[rev-vdW-DF2] bare NiAl(110), ordered monolayer of the thiol C18H38S (R-SH → RS* + ½ H2, R = octadecyl) (remark: this kind of calculation missed its lab check): energetically most favourable coverage on a per-molecule basis, of 3.46 and 4.33 = 3.46 molecules/nm²
[r2SCAN+rVV10 on rev-vdW-DF2 geometries] pristine RuAl(110), ordered monolayer of the phosphonic acid C8H19O3P (R-PO(OH)2 → RPO3H* + ½ H2, R = octyl) (remark: this kind of calculation missed its lab check; r2SCAN+rVV10's magnetism here may be an artefact): energetically most favourable coverage on a per-molecule basis, of 3.19 and 3.99 = 3.19 molecules/nm²
[optB88-vdW on rev-vdW-DF2 geometries] pristine GaN(10-10), ordered monolayer of the amine C12H27N (R-NH2 → RNH2*, R = dodecyl) (remark: this kind of calculation missed its lab check; at one density or more, protons moved, so the layer isn't quite the equation's product): energetically most favorable coverage on a per-molecule basis (out of 2.43, 3.04 and 4.06) = 3.04 molecules/nm²
[r2SCAN+rVV10 on rev-vdW-DF2 geometries] pristine MgO(100), ordered monolayer of the thiol C18H38S (R-SH → RS* + H*, R = octadecyl, H* on a surface anion) (remark: this kind of calculation missed its lab check; at one density or more, protons moved, so the layer isn't quite the equation's product): energetically most favorable coverage on a per-molecule basis (out of 3.25, 3.79 and 4.55) = 4.55 molecules/nm²
[r2SCAN+rVV10 on rev-vdW-DF2 geometries] pristine (111) facet of Pt, ordered monolayer of the phosphonic acid C8H19O3P (R-PO(OH)2 → RPO3* + H2, R = octyl) (remark: this kind of calculation missed its lab check): energetically most favorable coverage on a per-molecule basis (out of 3.75, 4.28 and 5) = 4.28 molecules/nm²
[BEEF-vdW on rev-vdW-DF2 geometries] pristine (111) facet of Al, ordered monolayer of the phosphonic acid C12H27O3P (R-PO(OH)2 → RPO3* + H2, R = dodecyl) (remark: this kind of calculation missed its lab check; at one density or more, the molecules pull a cation off the surface, and may etch it): energetically most favorable coverage on a per-molecule basis (out of 3.63, 4.15 and 4.84) = 4.84 molecules/nm²
[optB88-vdW on rev-vdW-DF2 geometries] pristine AlN(10-10), ordered monolayer of the phosphonic acid C4H11O3P (R-PO(OH)2 → RPO3H* + H*, R = butyl, H* on a surface anion) (remark: this kind of calculation missed its lab check; at one density or more, protons moved, so the layer isn't quite the equation's product; at one density or more, the molecules pull a cation off the surface, and may etch it): energetically most favorable coverage on a per-molecule basis (out of 2.59, 3.24 and 4.32) = 3.24 molecules/nm²
[rev-vdW-DF2] bare tetragonal SrTiO3(001), SrO-ended, ordered monolayer of the alcohol C8H18O (R-OH → RO* + H*, R = octyl, H* on a surface anion) (remark: this kind of calculation missed its lab check): energetically most favourable coverage on a per-molecule basis, of 3.3 and 4.95 = 3.30 molecules/nm²
[r2SCAN+rVV10 on rev-vdW-DF2 geometries] unpassivated (110) face of rutile-structured SnO2, ordered monolayer of the alcohol C12H26O (R-OH → RO* + H*, R = dodecyl, H* on a surface anion) (remark: this kind of calculation missed its lab check; sensitive to the slab's thickness; at one density or more, protons moved, so the layer isn't quite the equation's product): energetically most favorable coverage on a per-molecule basis (out of 2.33, 3.11 and 4.66) = 2.33 molecules/nm²
[r2SCAN+rVV10 on rev-vdW-DF2 geometries] pristine ZrN(100), ordered monolayer of the thiol C18H38S (R-SH → RS* + ½ H2, R = octadecyl) (remark: this kind of calculation missed its lab check): energetically most favorable coverage on a per-molecule basis (out of 3.18, 3.82 and 4.77) = 3.82 molecules/nm²
[BEEF-vdW on rev-vdW-DF2 geometries] pristine (110) facet of Nb, ordered monolayer of the thiol C10H5F17S (R-SH → RS* + ½ H2, R = 1H,1H,2H,2H-perfluorodecyl) (remark: this kind of calculation missed its lab check): energetically most favorable coverage on a per-molecule basis (out of 2.61, 3.26 and 3.72) = 3.26 molecules/nm²
[BEEF-vdW on rev-vdW-DF2 geometries] adsorbate-free monoclinic ZrO2(001) surface, ordered monolayer of the alcohol C12H26O (R-OH → RO* + H*, R = dodecyl, H* on a surface anion) (remark: this kind of calculation missed its lab check; at one density or more, includes a rearrangement of the surface): energetically most favourable coverage on a per-molecule basis, of 2.48 and 3.73 = 2.48 molecules/nm²
[BEEF-vdW on rev-vdW-DF2 geometries] pristine (111) facet of Pd, ordered monolayer of the carboxylic acid C9H18O2 (R-COOH → RCOO* + ½ H2, R = octyl) (remark: this kind of calculation missed its lab check; r2SCAN+rVV10's magnetism here may be an artefact): energetically most favorable coverage on a per-molecule basis (out of 3.81, 4.36 and 5.09) = 3.81 molecules/nm²
[BEEF-vdW on rev-vdW-DF2 geometries] pristine (111) facet of Ag, ordered monolayer of the carboxylic acid C7HF5O2 (R-COOH → RCOO* + ½ H2, R = pentafluorophenyl) (remark: this kind of calculation missed its lab check): energetically most favorable coverage on a per-molecule basis (out of 2.78, 3.47 and 3.97) = 3.47 molecules/nm²
[rev-vdW-DF2] pristine (111) facet of Rh, ordered monolayer of the carboxylic acid C7H5F9O2 (R-COOH → RCOO* + ½ H2, R = 1H,1H,2H,2H-perfluorohexyl) (remark: this kind of calculation missed its lab check): energetically most favorable coverage on a per-molecule basis (out of 2.3, 2.68 and 3.22) = 3.22 molecules/nm²
[rev-vdW-DF2] bare Au(111), ordered monolayer of the amine C18H39N (R-NH2 → RNH2*, R = octadecyl) (remark: this kind of calculation missed its lab check; without the herringbone reconstruction; at one density or more, not every molecule is bonded to the surface): energetically most favorable coverage on a per-molecule basis (out of 3.92, 4.58 and 5.49) = 5.49 molecules/nm²
[optB88-vdW on rev-vdW-DF2 geometries] pristine (110) facet of Ta, ordered monolayer of the carboxylic acid C12H24O3 (R-COOH → RCOO* + ½ H2, R = 11-hydroxyundecyl) (remark: this kind of calculation missed its lab check; at one density or more, a carboxylate has bent over, and binds through its carbon too): energetically most favorable coverage on a per-molecule basis (out of 3.72, 4.35 and 5.21) = 3.72 molecules/nm²
[BEEF-vdW on rev-vdW-DF2 geometries] hydroxylated α-Al2O3(1-102), with 4.1 terminal OH and 4.1 bridging OH per nm², ordered monolayer of the aminosilane C22H49NSi (O-H* + R-SiMe2(NMe2) → O-SiMe2R* + HNMe2, R = octadecyl) (remark: this kind of calculation missed its lab check): energetically most favourable coverage on a per-molecule basis, of 2.05 and 2.74 = 2.05 molecules/nm²
[rev-vdW-DF2] unpassivated (110) face of rutile-structured TiO2, ordered monolayer of the carboxylic acid C9H18O2 (R-COOH → RCOO* + H*, R = octyl, H* on a surface anion) (remark: this kind of calculation missed its lab check; sensitive to the slab's thickness; at one density or more, not every molecule is bonded to the surface; at one density or more, protons moved, so the layer isn't quite the equation's product): energetically most favorable coverage on a per-molecule basis (out of 2.61, 3.49 and 5.23) = 2.61 molecules/nm²
[BEEF-vdW on rev-vdW-DF2 geometries] bare Ni(111), ordered monolayer of the thiol C11H25NS (R-SH → RS* + ½ H2, R = 11-aminoundecyl) (remark: this kind of calculation missed its lab check): energetically most favorable coverage on a per-molecule basis (out of 3.85, 4.81 and 5.5) = 3.85 molecules/nm²
[rev-vdW-DF2] bare hexagonal La2O3(0001), ordered monolayer of the thiol C10H5F17S (R-SH → RS* + H*, R = 1H,1H,2H,2H-perfluorodecyl, H* on a surface anion) (remark: this kind of calculation missed its lab check; at one density or more, includes a rearrangement of the surface): energetically most favorable coverage on a per-molecule basis (out of 2.49, 2.99 and 3.74) = 3.74 molecules/nm²
[optB88-vdW on rev-vdW-DF2 geometries] pristine (100) facet of Cu, ordered monolayer of the amine C10H6F17N (R-NH2 → RNH2*, R = 1H,1H,2H,2H-perfluorodecyl) (remark: this kind of calculation missed its lab check): energetically most favorable coverage on a per-molecule basis (out of 2.25, 2.63 and 3.16) = 3.16 molecules/nm²
[rev-vdW-DF2] bare wurtzite ZnO(10-10), ordered monolayer of the carboxylic acid C13H23F3O2 (R-COOH → RCOO* + H*, R = 12,12,12-trifluorododecyl, H* on a surface anion) (remark: this kind of calculation missed its lab check): energetically most favorable coverage on a per-molecule basis (out of 2.39, 2.98 and 3.98) = 2.98 molecules/nm²
[rev-vdW-DF2] bare β-Ga2O3(010), ordered monolayer of the amine C12H27N (R-NH2 → RNH2*, R = dodecyl) (remark: this kind of calculation missed its lab check; at one density or more, includes a rearrangement of the surface): energetically most favorable coverage on a per-molecule basis (out of 1.46, 2.91 and 4.37) = 1.46 molecules/nm²